DD-RSH-CAM predicts that H substituting for O (site 5 of 5) in BaTiO₃ (C222₁) (1/18 substitution) (remark: doubtful) has a total spin magnetic moment of the cell of 0.500 μB and a highest spin magnetic moment among all atomic sites of 0.374 μB.

r2SCAN predicts that I substituting for Te (site 1 of 4) in Cd₁₀SSe₅Te₄ (P1) (1/8 substitution) has a cell length a of 4.455 Å, a length of lattice vector b of 7.714 Å, a c lattice constant of 18.40 Å, an average bond length at the dopant site (4 nearest neighbors) of 3.041 Å and a ΔV_atom/V_atom of 1.173 %.